First-principles data

When AlH₂(N(CH₃)₃)(ads) on Cu(111) is calculated with rev-vdW-DF2 (remark: this method missed its lab check; some starts fell apart, so it may be short-lived), the formation energy (against Al(s), CH4(g), NH3(g) and H2(g)) is 1.13 eV.
When Ni(CO)₃ adsorbed on the Al/Ni termination of NiAl(110) is calculated with optB88-vdW//rev-vdW-DF2 (remark: the same calculation in rev-vdW-DF2 missed its lab check), the formation energy (against Ni(s), CH4(g), H2O(g) and H2(g)) is 4.31 eV.
We ran rev-vdW-DF2 on CHCCH adsorbed on the N/Ti termination of TiN(100) (remark: this method missed its lab check) and found that its formation energy (against CH4(g) and H2(g)) is 5.20 eV.
When Si-terminated TiSi(210) (lattice constants b < c < a) with adsorbed SiClI₂ is calculated with RPBE//rev-vdW-DF2 (remark: the same calculation in rev-vdW-DF2 missed its lab check; some starts fell apart, so it may be short-lived), the formation energy (against HCl(g), SiH4(g), HI(g) and H2(g)) is -2.82 eV.
We ran RPBE//rev-vdW-DF2 on a SiH₂Br surface species on tetragonal MoSi₂(110) with Mo and Si in the outermost layer (remark: the same calculation in rev-vdW-DF2 missed its lab check; some starts fell apart, so it may be short-lived) and found that its formation energy (against SiH4(g), HBr(g) and H2(g)) is -1.34 eV.
When CH2CCHCCH2 adsorbed on Al/Rh-terminated RhAl(110) is calculated with r2SCAN+rVV10//rev-vdW-DF2 (remark: the same calculation in rev-vdW-DF2 missed its lab check), the formation energy (against CH4(g) and H2(g)) is 5.95 eV.
When the fluorine-on-oxygen substitutional defect in amorphous indium-gallium-zinc oxide (In:Ga:Zn molar ratio of 3:1:2) (mean over sites, Fermi level at the conduction band minimum, against ½F2 and ½O2) is calculated with HISS (remark: a learned potential made the glass; not checked against measurements; some sites trap no further electrons; some of its traps are shallow in r2SCAN, and may ionise in a larger cell), the formation energy (charge -1) is 0.52 eV.
When the C interstitial at SiO₂/4H-SiC interfaces on the two polar faces (6.1 Å into the 4H-SiC from interface 2, the C face, (000-1), of 4H-SiC against SiO2, bonded to 1 C + 2 Si at charge +2, bonded to 4 Si at charge -2, Fermi level at the VBM of 4H-SiC, against graphite) is calculated with HISS (remark: one site in one model; not checked against measurements), the formation energy (charge +1) is 4.71 eV and the formation energy (charge 0) is 6.41 eV.
We ran rev-vdW-DF2 on CHNH₂ adsorbed on the Hf/N termination of HfN(100) (remark: this method missed its lab check) and found that its formation energy (against CH4(g), NH3(g) and H2(g)) is 1.56 eV.
We ran r2SCAN+rVV10//rev-vdW-DF2 on Ru(cyclo[C(C(CH3)2)CHCHC(CH3)CHCH]) adsorbed on Ru(0001) (remark: the same calculation in rev-vdW-DF2 missed its lab check) and found that its formation energy (against Ru(s), CH4(g) and H2(g)) is 8.45 eV.
We ran HISS on substitutional N on the O site in amorphous Ga-Zn-O (Ga:Zn = 5:1) (at an O site originally bonded to Ga at 1.83 Å, Ga at 1.84 Å, Ga at 1.92 Å, Fermi level at the conduction band minimum, against ½N2 and ½O2) (remark: a learned potential made the glass; not checked against measurements, and a related check on crystals missed; a single hole may be bound too weakly; one site in one model) and found that its formation energy (charge 0) is 4.86 eV.
When a single F-for-O substitution in an amorphous InGaZnO₄ model obtained by cooling at 3 K ps⁻¹ (at an O site originally bonded to Zn at 1.97 Å, In at 2.10 Å, In at 2.27 Å, In at 2.45 Å, Fermi level at the conduction band minimum, against ½F2 and ½O2) is calculated with r2SCAN (remark: a learned potential made the glass; not checked against measurements; one site in one model), the formation energy (charge +1) is -1.55 eV.
When CH₃CH₂CHC on Si-terminated tetragonal WSi₂(112) is calculated with r2SCAN+rVV10//rev-vdW-DF2 (remark: the same calculation in rev-vdW-DF2 missed its lab check), the formation energy (against CH4(g) and H2(g)) is 3.49 eV.
When a Si monovacancy near the interface between Si₄O₅N₂ and Si(001) (0.6 Å into the Si from interface 2, at a site bonded to 2 O + 2 Si, Fermi level at the VBM of Si, against Si) is calculated with HSE06 (remark: one site in one model; the defect moves or rebonds away from this site; includes a wider rearrangement of the stack; probably a metastable form; not checked against measurements), the formation energy (charge -1) is 4.24 eV.
We ran DD-PBE0 on substitutional Cl on the O site in amorphous Ga-Zn-O (Ga:Zn = 1:1) (at an O site originally bonded to Ga at 1.79 Å, Zn at 1.90 Å, Zn at 1.95 Å, Fermi level at the conduction band minimum, against ½Cl2 and ½O2) (remark: a learned potential made the glass; not checked against measurements; one site in one model; the ion has left its site, so it's more like an interstitial near a neutral vacancy) and found that its formation energy (charge -1) is 1.21 eV.
When O_i defect in amorphous In-Ga oxide, cation ratio In:Ga = 3:1 (at a site where it rests at charge 0 as a peroxide ion, with O bonded to Ga at 1.90 Å, In at 2.24 Å, In at 2.45 Å, and O bonded to In at 2.18 Å, In at 2.28 Å, Fermi level at the conduction band minimum, against ½O2) is calculated with HSE06 (remark: a learned potential made the glass; not checked against measurements, and a related check on crystals missed; one site in one model), the formation energy (charge 0) is 0.89 eV and the formation energy (charge -2) is -0.20 eV.
We ran HSE06 on one added water molecule (whole or as two hydroxyls) in amorphous In-Ga-Zn oxide (In:Ga:Zn = 2:1:1) (at a site beside a void where it rests at charge 0 as two hydroxyls, with O bonded to Zn at 2.06 Å, In at 2.11 Å, and O bonded to Ga at 1.85 Å, Zn at 2.04 Å, Fermi level at the conduction band minimum, against water vapour) (remark: a learned potential made the glass; not checked against measurements, and a related check on crystals missed; without dispersion; one site in one model) and found that its formation energy (charge 0) is -1.16 eV.
We ran rev-vdW-DF2 on Ir(CH2CCH2) adsorbed on Ir(111) (remark: this method missed its lab check) and found that its formation energy (against Ir(s), CH4(g) and H2(g)) is 3.74 eV.
We ran HISS on the nitrogen-on-oxygen substitutional defect in amorphous indium-gallium-zinc oxide (In:Ga:Zn molar ratio of 1:1:4) (at an O site originally bonded to Ga at 1.85 Å, Ga at 1.85 Å, Zn at 1.92 Å, Fermi level at the conduction band minimum, against ½N2 and ½O2) (remark: a learned potential made the glass; not checked against measurements, and a related check on crystals missed; one site in one model) and found that its formation energy (charge +1) is 6.07 eV and its formation energy (charge -1) is 3.57 eV.
When amorphous indium gallium oxide (In:Ga = 2:1) with self-trapped holes forming a peroxide defect of charge +2 (on atoms within a few Å of an O site at the top of the valence band, originally bonded to Ga at 1.88 Å, In at 2.09 Å, In at 2.55 Å, Fermi level at the conduction band minimum, against the perfect film) is calculated with HISS (remark: a learned potential made the glass; not checked against measurements, and a related check on crystals missed; one site in one model), the formation energy (charge +2) is 3.19 eV.
We ran optB88-vdW//rev-vdW-DF2 on Rh(C₂H₄) adsorbed on the Rh (111) facet (remark: the same calculation in rev-vdW-DF2 missed its lab check) and found that its formation energy (against Rh(s), CH4(g) and H2(g)) is 2.21 eV.
When Ta(N(CH3)2)2(NH2) adsorbed on N-terminated ε-TaN(10-11) is calculated with rev-vdW-DF2 (remark: this method missed its lab check), the formation energy (against Ta(s), CH4(g), NH3(g) and H2(g)) is -0.27 eV.
We ran HSE06 on the nitrogen-on-oxygen substitutional defect in amorphous indium-gallium-zinc oxide (In:Ga:Zn molar ratio of 10:1:1) (at an O site originally bonded to Ga at 1.86 Å, In at 2.18 Å, In at 2.24 Å, In at 2.28 Å, Fermi level at the conduction band minimum, against ½N2 and ½O2) (remark: a learned potential made the glass; not checked against measurements, and a related check on crystals missed; a single hole may be bound too weakly; one site in one model) and found that its formation energy (charge 0) is 4.96 eV.
We ran RPBE//rev-vdW-DF2 on C adatom on Mo(110) precovered with 6.2 O atoms per nm² (1.12 nm² cell) (remark: the same calculation in rev-vdW-DF2 missed its lab check on clean surfaces; the layer rearranges into a higher form than its reference, and a lower one may exist) and found that its formation energy (against CH4(g) and H2(g)) is 1.34 eV and its change in adsorption energy from the clean surface (positive if weaker) is 0.06 eV.
When the Mo(NH₃)F₂ adsorbate on the mixed molybdenum/nitrogen termination of beta-Mo₂N(001) is calculated with r2SCAN+rVV10//rev-vdW-DF2 (remark: the same calculation in rev-vdW-DF2 missed its lab check), the formation energy (against Mo(s), HF(g), NH3(g) and H2(g)) is -3.49 eV.
When V_Si near the SiO₂/Si(001) interface, model 3 (2.0 Å into the Si from interface 2, at a site bonded to 4 Si, Fermi level at the VBM of Si, against Si) is calculated with HISS (remark: one site in one model; the defect moves or rebonds away from this site; includes a wider rearrangement of the stack; not checked against measurements), the formation energy (charge -2) is 6.26 eV.
When surface-bound CH₃CH₂CH on silicon-terminated TaSi₂(101̄2) is calculated with r2SCAN+rVV10//rev-vdW-DF2 (remark: the same calculation in rev-vdW-DF2 missed its lab check), the formation energy (against CH4(g) and H2(g)) is 1.89 eV.
We ran r2SCAN on interstitial O in amorphous In-Ga-Zn-O with an In:Ga:Zn atomic ratio of 4:2:3 (at a site where it rests at charge 0 as a peroxide ion, with O bonded to Ga at 1.96 Å, In at 2.19 Å, and O bonded to In at 2.09 Å, Zn at 2.19 Å, In at 2.64 Å, Fermi level at the conduction band minimum, against ½O2) (remark: a learned potential made the glass; not checked against measurements, and a related check on crystals missed; a single hole may be bound too weakly; one site in one model; includes a lasting rearrangement of the glass) and found that its formation energy (charge -1) is -0.11 eV.
When CCHC(CHC)CHC adsorbed on the Ni (111) facet is calculated with optB88-vdW//rev-vdW-DF2 (remark: the same calculation in rev-vdW-DF2 missed its lab check), the formation energy (against CH4(g) and H2(g)) is 8.76 eV.
When an O vacancy near the interface of amorphous HfO2 on amorphous InGa3Zn2O8 (0.1 Å into the amorphous HfO2 from interface 2, at a site bonded to 2 Hf + 1 In + 1 Zn, Fermi level at the VBM of amorphous InGa3Zn2O8, against O2 molecules) is calculated with r2SCAN (remark: one site in one model; the defect moves or rebonds away from this site; not converged with the cell's size; a lower structure may be missing; not checked against measurements), the formation energy (charge +2) is -1.09 eV.
We ran r2SCAN on interstitial Cl in amorphous In-Ga oxide (In:Ga = 1:5) (at a site where it rests at charge -1 as a chloride ion, with Cl bonded to Ga at 2.51 Å, In at 2.64 Å, Fermi level at the conduction band minimum, against ½Cl2) (remark: a learned potential made the glass; not checked against measurements; one site in one model) and found that its formation energy (charge -1) is -0.70 eV.
When CHCHCH adsorbed on Si-terminated NiSi2(111) is calculated with rev-vdW-DF2 (remark: this method missed its lab check), the formation energy (against CH4(g) and H2(g)) is 3.31 eV.